formula	symmetry	functional	remark	enthalpy of formation [eV/atom]
MnCo<sub>5</sub>Ga<sub>2</sub>	I4/mmm	GAM	doubtful: it includes the strain energy of another functional's geometry	-0.2